{"formula": "orthorhombic BaBrCl", "sg": "Pnma, #62", "xc": "MS0", "volume [Å³/atom]": 34.6}
{"formula": "orthorhombic Ca2Ga2In", "sg": "Immm, #71", "xc": "GGA-PBEsol", "lowest optical phonon at the zone centre (negative if imaginary) [cm⁻¹]": 52.15, "electron-phonon coupling constant λ": 0.652, "electrons' mean free path at 300 K [nm]": 4.849}
{"formula": "hexagonal Li3P", "sg": "P63/mmc", "xc": "HSE06@PBE", "calculated band gap [eV]": 1.33}
{"formula": "monoclinic SeSn2Te2", "sg": "C2/m, #12", "xc": "vdW-DF2", "volume [Å³/atom]": 34.7}
{"formula": "ErPdSb", "sg": "F-43m", "xc": "GGA-PBEsol", "magnetic moment [μB/atom]": 0.91}
{"formula": "monoclinic MgMoS4", "sg": "P2/c, #13", "xc": "SCAN", "remark": "doubtful: it includes the strain energy of another functional's geometry", "formation energy [eV/atom]": -0.72}
{"formula": "triclinic ordered Ba2Sn0.5Ge0.5Se0.5S3.5", "sg": "P1, #1", "xc": "GGA-PBEsol", "volume [Å³/atom]": 28.1}
{"formula": "Li2HfBr6", "sg": "P-31m", "xc": "DD-r2SCANH", "calculated smallest direct gap [eV]": 5.886}
{"formula": "MgZn3O4", "sg": "I4/mmm", "xc": "GGA-PBEsol", "onset of strong absorption (10 per μm) [eV]": 3.322, "reflectance at 589 nm [%]": 15.76, "refractive index at 589 nm": 2.316, "extinction coefficient at 589 nm": 0.000, "refractive index at 193 nm": 2.075, "extinction coefficient at 193 nm": 0.882}
{"formula": "Mg2HfO4", "sg": "C2/m", "xc": "TASK", "calculated band gap [eV]": 5.86}
{"formula": "Mg2Zn3S4Te", "sg": "R3m", "xc": "HSE", "calculated smallest direct gap [eV]": 1.142}
{"formula": "trigonal Hg3SSe2", "sg": "P3m1, #156", "case": "-1.6% [11-20] uniaxial strain", "xc": "r²SCAN", "remark": "without LO-TO splitting", "highest zone-center phonon [cm-1]": 266}
{"formula": "triclinic AsBrCl2", "sg": "P1, #1", "case": "pressurized to 6 GPa", "xc": "rVV10", "calculated smallest direct gap [eV]": 1.613}
{"formula": "rhombohedral I6KLaNa2", "sg": "R3, #146", "case": "+1.5% biaxial strain parallel to (0001), zero out-of-plane strain", "xc": "PBE0", "calculated smallest direct gap [eV]": 5.349}
{"formula": "hexagonal BaO3Pd", "sg": "P6_322, #182", "case": "constrained to the CaPdO3 lattice", "xc": "HSE", "calculated band gap [eV]": 3.35}
{"formula": "monoclinic ordered P2Se0.25S0.75", "sg": "Cm, #8", "xc": "r2SCAN+D3(BJ)", "hole mass (harmonic mean over directions) [m_e]": 0.276, "highest zone-centre vibration of the computed cell [cm⁻¹]": 485.3, "energy of mixing from P2Se and P2S in the P21/m structure [meV/atom]": 0.038}
{"formula": "SnSiS2Te2", "sg": "P21", "xc": "LDA", "volume [Å³/atom]": 29.3}
{"formula": "trigonal Co2Ge2Zn", "sg": "P-3m1, #164", "xc": "GGA-PBEsol", "lowest optical phonon at the zone centre (negative if imaginary) [cm⁻¹]": 135.4}
{"formula": "tetragonal MoNTa", "sg": "P4/nmm, #129", "xc": "HSE", "remark": "doubtful: it includes the strain energy of another functional's geometry", "formation energy [eV/atom]": -0.86}
{"formula": "CoPb2", "sg": "I4/mcm", "xc": "r²SCAN", "volume [Å³/atom]": 20.6}
{"formula": "tetragonal Ag2CdTe4Ti", "sg": "I-42m, #121", "xc": "TM", "electron effective mass [m_e]": 0.88}
{"formula": "monoclinic AgLuPd2", "sg": "C2/m, #12", "xc": "HSE12s", "volume [Å³/atom]": 17.6}
{"formula": "rhombohedral KRhSe2", "sg": "R3m, #160", "case": "+3% biaxial strain parallel to (0001), zero out-of-plane strain", "xc": "rev-vdW-DF2", "remark": "without LO-TO splitting", "highest zone-center phonon [cm-1]": 215}
{"formula": "monoclinic ordered Ga0.5Sc0.5N", "sg": "C2/m, #12", "xc": "HISS", "calculated band gap [eV]": 2.95}